[AFQMC on cohesion (against r2SCAN+rVV10)] ordered Sn0.5Ge0.5Se in Pmc2_1, no. 26: correction by AFQMC to the cohesive energy = -0.07 eV per atom
[AFQMC on cohesion (against r2SCAN)] PbO in P4/nmm, no. 129: correction by AFQMC to the cohesive energy = 0.21 eV per atom